Calculated properties

Compound  Symmetry  System  Theory  Remark  Result
Nb5Cr  #65  (010) in-plane biaxial strain of -3.6%  SevenNet-l3i5 (machine-learned potential)  -  V/N 17.1 Å³/atom
HfZr3CN2  #44  -  mTASK  -  calculated band gap E_g 0.00 eV
Ga4BAs5  R3m  +0.5% uniaxial strain along [11-20]  DFT (r2SCAN)  without LO-TO splitting  highest phonon wavenumber at q = 0 (without LO–TO splitting) 636 cm⁻¹
MoN2  #227  -  hybrid DFT (HSE06)  -  wavenumber of the lowest-lying optical phonon at the Brillouin zone centre (negative if imaginary) 66.40 cm⁻¹